Simulation summary

| crystal | space group | system | functional | result |
|---|---|---|---|---|
| IrSc3O(100) slab | Cmcm | terminated by IrSc3O over IrSc3O | r2SCAN meta-GGA | surface relaxation Δz of the outer O atoms (relative to the slab center, outward positive) -0.27 Å; surface relaxation Δz of the outer Sc atoms (relative to the slab center, outward positive) -0.01 Å; surface relaxation Δz of the outer Ir atoms (relative to the slab center, outward positive) -0.39 Å |
| CaAg2C2O6(0001) slab | R-3 | terminated by Ag over CO3 | r2SCAN meta-GGA | surface relaxation Δz of the outer Ag atoms (relative to the slab center, outward positive) -0.64 Å |
| CdNi4Yb(110) slab | F-43m | terminated by half a plane of Ni over YbNi2Cd | r2SCAN meta-GGA | surface relaxation Δz of the outer Ni atoms (relative to the slab center, outward positive) -0.24 Å |
| B19 PtTi(100) slab | Pmma | terminated by PtTi over PtTi | r2SCAN meta-GGA | surface relaxation Δz of the outer Ti atoms (relative to the slab center, outward positive) 0.05 Å; surface relaxation Δz of the outer Pt atoms (relative to the slab center, outward positive) -0.17 Å |
| Cd8Sr3Ge4(101) slab | I4/mmm | terminated by half a plane of Sr over Cd and Cd | r2SCAN meta-GGA | surface relaxation Δz of the outer Sr atoms (relative to the slab center, outward positive) -0.39 Å |
| CdAg2GeS4(101) slab | I-42m | terminated by half a plane of Cd over S | r2SCAN meta-GGA | surface relaxation Δz of the outer Cd atoms (relative to the slab center, outward positive) -1.29 Å |
| In3Ho(110) slab | Pm-3m | terminated by half a plane of In over HoIn | r2SCAN meta-GGA | surface relaxation Δz of the outer In atoms (relative to the slab center, outward positive) -0.14 Å |
| Na2BeGeO4 | P21/c | (102) surface, ending in NaO over Na | r2SCAN meta-GGA | surface relaxation Δz of the outer O atoms (relative to the slab center, outward positive) 0.00 Å; surface relaxation Δz of the outer Na atoms (relative to the slab center, outward positive) 0.06 Å |
| NaBr·2H2O | P21/c | (010) surface, ending in H over O | r²SCAN+rVV10 | surface relaxation Δz of the outer H atoms (relative to the slab center, outward positive) -0.17 Å |
| Rh3Y2Ge5(010) slab | Ibam | terminated by Ge over Rh | r2SCAN meta-GGA | surface relaxation Δz of the outer Ge atoms (relative to the slab center, outward positive) -0.31 Å |
| GaAuBa(110) slab | P213 | terminated by Ba over GaAuBa | r2SCAN meta-GGA | surface relaxation Δz of the outer Ba atoms (relative to the slab center, outward positive) -0.25 Å |
| VAu2 | Immm | (110) surface, ending in VAu2 over VAu2 | r2SCAN meta-GGA | surface relaxation Δz of the outer Au atoms (relative to the slab center, outward positive) 0.05 Å; surface relaxation Δz of the outer V atoms (relative to the slab center, outward positive) -0.06 Å |
| LaMgPd2Ge2 | P-3m1 | (0001) surface, ending in half a plane of La over Ge | r2SCAN meta-GGA | surface relaxation Δz of the outer La atoms (relative to the slab center, outward positive) -0.38 Å |
| MgSe | R3m | (11-20) surface, ending in MgSe over MgSe | r²SCAN+rVV10 | surface relaxation Δz of the outer Mg atoms (relative to the slab center, outward positive) -0.40 Å; surface relaxation Δz of the outer Se atoms (relative to the slab center, outward positive) 0.15 Å |
| In3MgSr(001) slab | I-4m2 | terminated by half a plane of Sr over In | r2SCAN meta-GGA | surface relaxation Δz of the outer Sr atoms (relative to the slab center, outward positive) -0.41 Å |
| CdMg2TeSe2(310) slab | Cmc21 | terminated by MgCdTeSe over MgSe | r²SCAN+rVV10 | surface relaxation Δz of the outer Te atoms (relative to the slab center, outward positive) 0.29 Å; surface relaxation Δz of the outer Se atoms (relative to the slab center, outward positive) 0.14 Å; surface relaxation Δz of the outer Cd atoms (relative to the slab center, outward positive) -0.61 Å; surface relaxation Δz of the outer Mg atoms (relative to the slab center, outward positive) -0.61 Å |